First-principles data

1. NaCl(110) (Fm-3m)/Bi2S3(100) (Pnma) interface: r2SCAN+rVV10 with HSE06 band edges conduction band offset (NaCl relative to Bi2S3) 3.53 eV
2. Co7Fe3 (C2/m): r2SCAN with spin–orbit coupling magnetocrystalline anisotropy constant 0.17 MJ/m³, magnetic anisotropy ΔE 0.012 meV per magnetic atom, anisotropy field 0.19 T, magnetic hardness parameter κ 0.20, BH_max limit 317 kJ/m³; vs experimental value: Fe0.3Co0.7 (alloy): magnetic anisotropy constant = -0.0433 MJ/m³ (293 K, K1; composition in %)
3. PdAuGa2 (P21/m), 197Au Mössbauer spectrum: r2SCAN electric quadrupole splitting at the gold nucleus -0.74 mm/s, electric field gradient (EFG) V_zz at gold nuclei -6.41 ×10²¹ V/m², EFG asymmetry parameter η at the Au site 0.76
4. ordered Hf0.875Ti0.125O2 (P1), Nb on the Hf site (Nb_Hf), Wyckoff position 1a (0.48, 0.48, 0.5): r2SCAN with HSE06 band edges (remark: further charges may be stable) (0/+1) charge transition level above the VBM 3.96 eV, (0/+1) charge transition level below the CBM 0.79 eV
5. Cu3La (Pnma): r2SCAN chroma C* 9
6. Mn2CaAsN (Cmcm): r2SCAN with spin–orbit coupling magnetocrystalline anisotropy constant 0.47 MJ/m³, magnetic anisotropy ΔE 0.12 meV per magnetic atom
7. Re2Cd2O7 (Fd-3m): optB86b-vdW net magnetic moment μ 0.00 Bohr magnetons per atom
8. GaLiSi2O6 clinopyroxene (C2/c), Al on the Si site (Al_Si), under the most favorable growth conditions for the defect: r2SCAN with HSE06 band edges (remark: The perfect crystal gains by a distortion that a defect or a carrier set off in another calculation, so it is probably unstable at 0 K, and these numbers are for the undistorted form) energy of defect formation with the Fermi level at the gap centre 0.68 eV
9. SrMgCr(PO4)2 (P-1), at 300 K: r2SCAN+U Γ_4ph as a percentage of Γ_total for heat-carrying phonons 14, wave-like tunneling share of κ_L in percent 19
10. InGaAs2(001) covered by Re: r2SCAN with HSE06 band edges (remark: this method failed a lab check: a barrier's change between two contacts on one III–V crystal; this method failed a lab check: a barrier's change between two nitrides or other such compounds on Si or Ge) Schottky barrier to the conduction band 0.13 eV, Schottky barrier to the valence band 0.39 eV
11. CdCu2GeSe2S2 (C2): r2SCAN r.m.s. amplitude of vibration of sulfur parallel to the a axis at 298 K 0.096 Å, square root of the b-axis mean-square displacement of S at 298 K 0.100 Å, u_rms of S along c at 298 K 0.101 Å
12. Mg2TiSnO6 (R3): r2SCAN u_rms of Mg along c at 298 K 0.073 Å, Mg RMS displacement ⊥ c at 298 K 0.068 Å, u_rms of Ti along c at 298 K 0.057 Å, Ti RMS displacement ⊥ c at 298 K 0.058 Å, u_rms of Sn along c at 298 K 0.055 Å, Sn RMS displacement ⊥ c at 298 K 0.054 Å
13. Sc6FeIr5 (Immm): r2SCAN DOS(E_F) (with SOC) 0.21 per eV per atom, cohesion energy calculated with SO coupling 5.97 eV/atom
14. Ta4AuC2P (P-6m2): r2SCAN electric field gradient (EFG) V_zz at phosphorus nuclei -0.18 ×10²¹ V/m²
15. Hf2FeCo2IrAl2 (P-4m2): r2SCAN with spin–orbit coupling magnetocrystalline anisotropy constant 0.27 MJ/m³, magnetic anisotropy ΔE 0.064 meV per magnetic atom
16. FeV3Nb2 (P63/mmc): r2SCAN with spin–orbit coupling orbital contribution to the Fe magnetic moment with spins oriented along the c axis 0.043 μB, Fe orbital magnetic moment (spin quantization axis along a) 0.027 μB